Computed values

- the sublimation 1/3 Al3(NMe2)3H6(s) → AlC2H8N(g), molecular crystal, space group P21/c, 4 formula units per primitive cell: r2SCAN-D4//rev-vdW-DF2 (remark: the same calculation in rev-vdW-DF2 missed its lab check on differences between like compounds) electronic energy change on sublimation (no vibrational terms) 162.6 kJ mol⁻¹, ΔH$_{sub}$(298 K) 155.9 kJ mol⁻¹
- solid C8H24O12Si8 (SMILES C[Si]12O[Si]3(C)O[Si]4(C)O[Si](C)(O1)O[Si]1(C)O[Si](C)(O2)O[Si](C)(O3)O[Si](C)(O4)O1), molecular crystal, space group R-3, 1 formula unit per primitive cell: r2SCAN-D4//rev-vdW-DF2 (remark: the same calculation in rev-vdW-DF2 missed its lab check on differences between like compounds) electronic energy change on sublimation (no vibrational terms) 147.4 kJ mol⁻¹, ΔH$_{sub}$(298 K) 144.7 kJ mol⁻¹, D4 dispersion correction to the static sublimation energy 103.2 kJ mol⁻¹